First-principles data

[DFT (PBEsol)] MoOS (space group F4̄3m, no. 216) (remark: without LO-TO splitting): highest-frequency Γ mode without LO–TO splitting = 402 cm-1